| Formula | Space group | Functional | Remark | Highest phonon frequency [cm-1] |
|---|---|---|---|---|
| Ag2Cr2RhS6 | C2/m | r²SCAN | may be too low, without LO-TO splitting | 396 |